{"formula": "monoclinic Si2O3Cl2", "sg": "C2", "xc": "optB86b-vdW", "formation energy [eV/atom]": -2.32}
{"formula": "monoclinic Na3DyCl6", "sg": "C2", "xc": "r2SCAN+rVV10", "formation energy [eV/atom]": -2.36}
{"formula": "RbSbO2", "sg": "C2/c", "xc": "r2SCAN+rVV10", "formation energy [eV/atom]": -1.68}
{"formula": "rhombohedral Hf6Ti5N12", "sg": "R-3m", "xc": "r2SCAN", "formation energy [eV/atom]": -1.78}